Calculated properties

Task: estimate the SOGGA result for As substituting for Si (site 3 of 3) in La2Pt3InSi4 [C222] (substitution level 1/12).
Answer: mean density of states in a window of roughly ±0.4 eV centred on EF 0.295 states/eV per atom